Simulation summary

calcium zirconium oxide (Ca2Zr3O8) [#12] was studied in SevenNet-l3i5 (machine-learned potential), where its Hill shear modulus equals 44.89 GPa, its VRH Young's modulus equals 118.3 GPa, its Poisson's ratio (Hill) equals 0.318, its longitudinal sound speed in the polycrystalline material equals 6.347 km/s, its S-wave velocity of the polycrystalline material equals 3.281 km/s and its Debye characteristic temperature from elastic data equals 445.8 K.

Within PET-OMat-S (machine-learned potential), MoCl3Br [#71] (remark: doubtful: it includes the strain energy of another functional's geometry) is found to have a heat of formation of -0.98 eV/atom.

Within DFT-LDA, the (110) surface of GaAsO4 (gallium arsenate) [#20] (15.0 Å film) (remark: doubtful: it includes the strain energy of another functional's geometry) is found to have an E_surf of 0.53 J m-2.

Within HSE06 hybrid DFT, NaNiO2 (sodium nickel oxide) [#14] is found to have a calculated band gap E_g of 1.96 eV.